Computed values

With an optimally tuned hybrid (PBE-based, with a spin-orbit correction), we obtain for Cs2Si2O3S2 (Cmc21, #36) a computed excess of the least direct gap over the band gap, by the optimally tuned hybrid of 0.00 eV.
With an optimally tuned hybrid (PBE-based, with a spin-orbit correction), we obtain for thallium(I) iodide (Fm-3m, #225) a computed excess of the least direct gap over the band gap, by the optimally tuned hybrid of 0.00 eV.
Calculations on yttrium oxytungstate (P2/c, #13) with an optimally tuned hybrid (PBE-based, with a spin-orbit correction) yield a computed excess of the least direct gap over the band gap, by the optimally tuned hybrid of 0.00 eV.
Calculations on thorium oxysulfide (P4/nmm, #129) with an optimally tuned hybrid (PBE-based, with a spin-orbit correction) yield a computed excess of the least direct gap over the band gap, by the optimally tuned hybrid of 0.00 eV.
Calculations on Li2SrSnSe4 (I-42m) with an optimally tuned hybrid (PBE-based, with a spin-orbit correction) yield a computed excess of the least direct gap over the band gap, by the optimally tuned hybrid of 0.00 eV.
With an optimally tuned hybrid (PBE-based, with a spin-orbit correction), we obtain for Th2N2S (P-3m1, #164) a computed excess of the least direct gap over the band gap, by the optimally tuned hybrid of 0.28 eV.
Calculations on LaCs2IO6 (Fm-3m, #225) with an optimally tuned hybrid (PBE-based, with a spin-orbit correction) yield a computed excess of the least direct gap over the band gap, by the optimally tuned hybrid of 0.03 eV.
With an optimally tuned hybrid (PBE-based, with a spin-orbit correction), we obtain for MgCs2SiTe4 (I-42m, #121) a computed excess of the least direct gap over the band gap, by the optimally tuned hybrid of 0.47 eV.
Calculations on HfLa2N2Se2 (I4/mmm, #139) with an optimally tuned hybrid (PBE-based, with a spin-orbit correction) yield a computed excess of the least direct gap over the band gap, by the optimally tuned hybrid of 0.00 eV.
Calculations on HgTl2O2 (C2/m, #12) with an optimally tuned hybrid (PBE-based, with a spin-orbit correction) yield a computed excess of the least direct gap over the band gap, by the optimally tuned hybrid of 0.42 eV.
With an optimally tuned hybrid (PBE-based, with a spin-orbit correction), we obtain for Ag2TlKS2 (P4/nmm, #129) a computed excess of the least direct gap over the band gap, by the optimally tuned hybrid of 0.42 eV.
With an optimally tuned hybrid (PBE-based, with a spin-orbit correction), we obtain for zavaritskite (bismuth oxide fluoride) (P4/nmm, #129) a computed excess of the least direct gap over the band gap, by the optimally tuned hybrid of 0.00 eV.